Computed values

crystal	space group	system	method	remark	result
Ge1 Hf1 N4 Si1	Cm, #8	-	rev-vdW-DF2	-	calculated smallest direct gap 0.474 eV
S4 Sn1 Zr1	-	2D sheet, uniaxial strain of +2% in the sheet plane, transverse to the shortest primitive vector, no Poisson relaxation	PBE	-	ionization potential 6.59 eV
Ni2CuAl3	P4mm	+1.6% uniaxial strain along [001]	LAK	-	density of states within about 0.2 eV of the Fermi level 0.345 states/eV per atom
Cu1 Pt1	Cmmm, #65	-	rev-vdW-DF2	doubtful: it includes the strain energy of another functional's geometry	formation energy -0.09 eV/atom
scandium aluminate (ScAlO3)	R-3, #148	ordering with R3 symmetry, 64% of pairs unlike	PBE	doubtful	electron effective mass 3.81 m_e
C1 Hf1 N2 Nb2	Imm2, #44	-2.4% strain applied along the [010] axis	PBEsol	-	volume 10.9 Å³/atom
platinum dioxide (PtO2)	-	2D sheet	HSE06	-	ionization potential 8.35 eV
S3 Ta1 Te1 W1	P3m1, #156	-	r2SCAN+D3(BJ)-ATM	-	density of states within about 0.2 eV of the Fermi level 0.408 states/eV per atom
Pb4 S1 Se1 Te2	-	2D sheet	HSE06	-	calculated smallest direct gap 0.839 eV
TiAsCl	P3m1	+1% biaxial strain in the (0001) plane	PET-OMAD-S+D3(BJ) (machine-learned potential)	-	volume 18.7 Å³/atom
Cd1 S2 Sn1	P4mm, #99	at 1 gigapascals	rev-vdW-DF2	-	change in volume -4.257 %
Al3 Sb4 Y1	Pmm2, #25	-	SCAN	doubtful: it includes the strain energy of another functional's geometry	formation energy -0.10 eV/atom